Calculated properties

[r²SCAN+rVV10] Sc3AsSe6 (space group No. 193): mass density = 4.61 g cm⁻³, energy relative to competing phases = 117 meV atom⁻¹, cohesive energy (E_coh) = 4.59 eV atom⁻¹
[DFT-r2SCAN] Ni2VSi (space group No. 194): mass density = 6.88 g cm⁻³, energy relative to competing phases = 98 meV atom⁻¹, cohesive energy (E_coh) = 5.08 eV atom⁻¹, Fermi-level density of states = 0.97 per eV per atom
[DFT-PBEsol] BiPt3O4 (space group Pm-3n): cell volume per atom = 12.8 A^3/atom
[r²SCAN+rVV10] SrMoAs2 (space group No. 122), spin polarisation off: mass density = 5.44 g cm⁻³, cohesive energy (E_coh) = 3.84 eV atom⁻¹, Fermi-level density of states = 1.165 per eV per atom